Computed values

Formula & Space group & Case & Theory & Remark & Result \\
\hline
trigonal WMoBaO$_6$ & P312 & - & SCAN & - & net magnetic moment 0.22 μB per atom \\
tetragonal NiRb$_2$Cl$_5$ & I4mm & (100) surface, 10.5 Å slab & vdW-DF2 & doubtful: it includes the strain energy of another functional's geometry & surface energy 0.22 J/m² \\
hexagonal NbZr$_3$C$_2$N$_2$ & P$\bar{6}$m2 & point defect $\mathrm{W_{Nb}}$, sublattice concentration 1/4 & MS0 & - & density of states within about 0.4 eV of the Fermi level 0.298 states/eV per atom \\
Ag9Al2Sn & P4/mmm & neutral C interstitial, 24-atom cell, from the pure elements & r2SCAN+SOC & doubtful: it includes the strain energy of another functional's geometry & formation energy 2.79 eV \\
tetragonal CrHf$_2$N$_3$ & I4/mmm & (001) surface, 6.6 Å slab & PET-OMat-S (machine-learned potential) & - & surface energy 0.84 J/m² \\
orthorhombic Pt$_2$YCa & Amm2 & - & hybrid DFT (HSE06) & - & density of states within about 0.2 eV of the Fermi level 0.345 states/eV per atom; mean Fermi velocity 6.457 10⁵ m/s \\
tetragonal NbZr$_2$Si$_2$ & P4/mbm & (101) surface, 11.4 Å slab & HSEsol & - & work function 3.67 eV \\
Sr3CaZn2 & - & (110) film, about 8 Å thick, with Ba for the outermost Ca & DFT-PBEsol & - & density of states within about 0.2 eV of the Fermi level 1.026 states/eV per atom \\
C15 Co$_2$Ti & - & point defect $\mathrm{Mo_{Co}}$, sublattice concentration 1/16 & vdW-DF3-opt1 & - & density of states within about 0.4 eV of the Fermi level 1.352 states/eV per atom \\
monoclinic BiSrF$_5$ & C2/c & (110) surface, 8.4 Å slab & hybrid DFT (HSE06) & - & mean distance to the nearest neighbour 2.273 Å; distance between the film's outermost nuclei 7.117 Å; shortest distance between two atoms 2.106 Å \\
MgSnO2 & Fmm2 & neutral Sn vacancy (site 2 of 2), 36-atom cell & SCAN0 & doubtful & calculated widest gap near the Fermi level 2.083 eV \\
TaN & P-62m & Cl substituting for N, 1 in 18 & DFT (r2SCAN) & - & lattice constant a 5.265 Å; lattice constant c 2.936 Å; mean distance from the doped site to its 5 nearest neighbours 2.358 Å; change in volume per atom 2.854 % \\
Ga5AlN5As & P3 & neutral N vacancy (site 3 of 3), 36-atom cell & DFT (LDA) & - & net spin moment of the cell 0.923 μB; largest spin moment on one atom 0.188 μB \\
BaZrF6 & Cmme & - & hybrid DFT (HSE06) & - & calculated band gap 8.80 eV \\
SnGeSe4 & P1 & - & DFT-PBEsol & - & mean electron effective mass 0.46 electron masses \\
monoclinic RhTeBr & P2$_1$/m & isolated sheet, 4L & rVV10 & doubtful: the gap is so narrow that the bands may be inverted & hole mass (harmonic mean over directions) 0.276 m_e \\
BiSb$_3$Se$_4$Te$_2$ & - & isolated sheet & DFT (r2SCAN) & - & ionization potential 5.81 eV \\
monoclinic Zn$_4$Cd$_2$MgS$_7$ & Cm & point defect $\mathrm{Zn_{Cd}}^{0}$ (site 2 of 2), 28-site supercell, all Δμ = 0 relative to the elemental phases & hybrid DFT (HSE06) & doubtful: it includes the strain energy of another functional's geometry & formation energy -0.40 eV \\
tetragonal Ca$_6$As$_3$O$_2$ & I4/mmm & point defect $\mathrm{Ca_{i}}^{0}$, 33-site supercell & MS-B86bl & - & density of states within about 0.4 eV of the Fermi level 0.370 states/eV per atom \\
ScMnSi & Pnma & - & DFT-PBEsol & - & volume 14.9 Å³ per atom \\
monoclinic PtTiS$_3$Se & Cm & - & HISS & - & calculated band gap 1.31 eV \\
monoclinic ZnMgSSe & Cm & - & AM05 & doubtful: it includes the strain energy of another functional's geometry & formation energy -0.96 eV per atom \\
orthorhombic TeSe & P2$_1$2$_1$2$_1$ & (001) surface, 11.0 Å slab & hybrid DFT (HSE06) & doubtful & density of states within about 0.2 eV of the Fermi level 0.207 states/eV per atom \\
tetragonal Al$_2$MnFe & P4/mmm & - & optB86b-vdW & - & density of states within about 0.4 eV of the Fermi level 0.845 states/eV per atom; spin polarisation near the Fermi level -39.74 %; largest spin moment on one atom 2.297 μB \\